First-principles data

Within PBE0-D3(BJ)//ωB97X-D3(BJ), the gas-phase dissociation CrO2(OH)(OtBu) → CrO2(OtBu) + OH (remark: not checked against measurements; the double hybrid and the other functionals disagree) is found to have a bond dissociation energy at 0 K of 3.29 eV.
Within CCSD(T)//ωB97X-D3(BJ), the gas-phase dissociation B(OEt)3 → B(OEt)2 + OEt (remark: not checked against measurements; a structure keeps a stray imaginary mode) is found to have a bond dissociation energy at 0 K of 5.84 eV.
Within ωB97M-V//ωB97X-D3(BJ), the gas-phase dissociation Co(CO)(NO)(py) → Co(NO)(py) + CO (py: pyridine) (remark: not checked against measurements; the double hybrid and the other functionals disagree; spin-contaminated) is found to have a bond dissociation energy at 0 K of 1.23 eV.
Within B2GP-PLYP-D3(BJ)//ωB97X-D3(BJ), the gas-phase dissociation MgCpPh → MgPh + Cp (remark: not checked against measurements) is found to have a bond dissociation energy at 0 K of 3.61 eV.
Within r2SCAN-D4//ωB97X-D3(BJ), the gas-phase dissociation Mg(EtCp)(OH) → Mg(OH) + EtCp (remark: not checked against measurements) is found to have a bond dissociation energy at 0 K of 3.26 eV.
the gas-phase dissociation Mg(NEtMe)2 → Mg(NEtMe) + NEtMe was studied in r2SCAN-D4//ωB97X-D3(BJ) (remark: not checked against measurements), where its bond dissociation energy at 0 K equals 2.71 eV.
the gas-phase dissociation ScCp2Br → ScCp2 + Br was studied in PBE0-D3(BJ)//ωB97X-D3(BJ) (remark: not checked against measurements), where its bond dissociation energy at 0 K equals 4.33 eV.
Within CCSD(T)//ωB97X-D3(BJ), the gas-phase dissociation SbCl3(NHMe2) → SbCl2(NHMe2) + Cl (remark: not checked against measurements) is found to have a bond dissociation energy at 0 K of 3.51 eV.
the gas-phase dissociation SbMe2Ph → SbMePh + CH3 was studied in ωB97M-V//ωB97X-D3(BJ) (remark: not checked against measurements), where its bond dissociation energy at 0 K equals 2.47 eV.
Within r2SCAN-D4//ωB97X-D3(BJ), the gas-phase dissociation TaCl3(OiPr)2 → TaCl3(OiPr) + OiPr (remark: not checked against measurements) is found to have a bond dissociation energy at 0 K of 4.26 eV.
Within B2GP-PLYP-D3(BJ)//ωB97X-D3(BJ), the gas-phase dissociation MgCp(SiMe3) → MgCp + SiMe3 (remark: not checked against measurements) is found to have a bond dissociation energy at 0 K of 2.44 eV.
AlCl2(OCH2CF3) → AlCl2 + OCH2CF3 (gas phase) was studied in CCSD(T)//ωB97X-D3(BJ) (remark: not checked against measurements), where its bond dissociation energy at 0 K equals 5.15 eV.